Ta2NbW3 (Cmmm), (010) surface, 13.6 Å film by DFT-r2SCAN => surface energy 2.98 J/m²
CaMgSb (I4/mmm), (100) surface, 6.6 Å film by DFT-r2SCAN => surface energy 0.89 J/m²
BaPtNiAl5 (010) (Imm2, orthorhombic), 14.4 Å film by DFT-HSE06 (remark: doubtful: it includes the strain energy of another functional's geometry) => surface energy 1.24 J/m²
SrCuO4 (001) (P-1, triclinic), 6.1 Å film by r2SCAN+D3(BJ) => surface energy 0.79 J/m²
HgIn2PbCl4 (010) (C2/m, monoclinic), 6.5 Å film by r2SCAN+SOC (remark: doubtful: it includes the strain energy of another functional's geometry) => surface energy 0.21 J/m²
BaMn2Ge2 (100) (I4/mmm, tetragonal), 6.0 Å film by DFT-HSE06 (remark: doubtful: it includes the strain energy of another functional's geometry) => surface energy 1.24 J/m²
HgSn3SbAs (P21/m), (010) surface, 4.1 Å film by DFT-r2SCAN => surface energy 0.28 J/m²
Ni2Se3 (0001) (R-3c, rhombohedral), 5.2 Å film by DFT-HSE06 (remark: doubtful: it includes the strain energy of another functional's geometry) => surface energy 0.20 J/m²
PdAu3Sn6 (001) (P21/c, monoclinic), 14.4 Å film by BEEF-vdW (remark: doubtful: it includes the strain energy of another functional's geometry) => surface energy 0.62 J/m²
Ba2Cd (110) (I4/mmm, tetragonal), 11.9 Å film by DFT-r2SCAN => surface energy 0.39 J/m²
Na2Li2PbSb2 (R-3m), (10-11) surface, 8.4 Å film by PET-MAD-S 1.6+D3(BJ) (machine-learned potential) => surface energy 0.65 J/m²
MgRuCoGe (110) (F-43m, cubic), 18.8 Å film by SevenNet-l3i5 (machine-learned potential) => surface energy 1.40 J/m²